Computed values

crystal & space group & system & functional & ¹⁴N Fermi contact hyperfine constant [MHz] & axial part b of the ¹⁴N hyperfine interaction (A∥ = a$_{iso}$ + 2b) [MHz] & ¹⁴N nuclear quadrupole coupling constant [MHz] & EFG asymmetry parameter η & N↑ − N↓ in the atom's Voronoi cell [electrons] & s-orbital spin population in the atom's PAW sphere [electrons] \\
\hline
wurtzite aluminium nitride & P6$_{3}$mc & Si incorporated on the Al sublattice complexed with Li incorporated on the Al sublattice, charge 0, spin 1/2, about C1 symmetry, nucleus: N with 4 Al at 1.89 to 1.90 Å, 2.88 Å from the atom with the most spin & HSE & 3.72 & 2.47 & 0.27 & 0.60 & 0.042 & 0.002 \\